First-principles data

compound; space group; case; theory; remark; result; observed
K4Zn3CdO6; P1; -; DFT-PBEsol; -; Zn–neighbour distance averaged over the 4 closest atoms 2.002 Å; -
PtNiSi2; P4mm; -; DFT-PBEsol; -; "length of lattice vector a 3.266 Å; unit-cell parameter c 4.847 Å; mass density 9.954 g/cm3; average nearest-neighbor distance 2.350 Å; minimum atomic pair distance r_min 2.300 Å"; -
W3S5Te; -; free-standing 2D crystal; DFT-r2SCAN; doubtful; ionisation energy 5.2 eV; -
rock-salt ScN; Fm-3m; -; DFT-PBE; -; formation energy from the elements -1.9 eV atom⁻¹; formation enthalpy = -284.5 kJ/mol (single crystal, 298 K)
WC-type tantalum(IV) carbide; P-6m2; neutral hydrogen interstitial defect, in the tantalum-rich limit, using a cell of 36 atoms; DFT (LDA); -; formation energy -0.5 eV; -
portlandite CaH2O2; -; free-standing 2D crystal, 3 ML; PBE+D3(BJ); -; ionisation energy 4.8 eV; -
TaWN2 (010); Cm; d_slab = 4.5 Å; DFT-PBEsol; -; "average nearest-neighbor distance 1.965 Å; vertical distance between the film's topmost and bottommost nuclei 3.630 Å; minimum atomic pair distance r_min 1.901 Å"; -
NbSiC2 (11-20); P63mc; d_slab = 4.8 Å; DFT-PBE; -; E_vac − E_F 4.1 eV; -
Al3NP2; C222; neutral copper interstitial defect, 24-atom supercell; DFT-PBEsol; -; maximum change in position of a host atom 0.090 Å; -
hexagonal cadmium monosulfide (11-20); -; d_slab = 10.5 Å; Stillinger-Weber (force field); -; surface energy γ 0.9 J m⁻²; -
Al2Cu (11-20); P-3m1; d_slab = 4.3 Å; DFT (LDA); doubtful; electronic DOS in a window of about ±0.2 eV centered on the Fermi energy 0.342 states/eV per atom; -
zirconium titanate (001); P2/c; d_slab = 5.1 Å; DFT-PBEsol; -; conduction band minimum below the vacuum level 3.3 eV; -
SnGeS4; -; neutral vacancy on the tin sublattice in a sheet, 24-atom supercell; HSE06@PBE; -; "calculated largest E_g near the Fermi energy 2.257 eV; calculated E_gap (HOMO-LUMO) 2.257 eV"; -
In4AlP3As2 (11-20); R3m; d_slab = 8.4 Å; DFT-PBE; -; calculated E_g 1.2 eV; -
rhombohedral dibismuth triselenide; -; free-standing 2D crystal, 2 ML; PET-OMat-S+D3(BJ) (machine-learned potential); -; energy of cleavage 0.4 J m⁻²; -
MoW3S8; Imm2; vanadium substituting for tungsten (site 1 of 2), substitution level 1/6; PET-OMAD-S+D3(BJ) (machine-learned potential); -; substitution energy -0.4 eV; -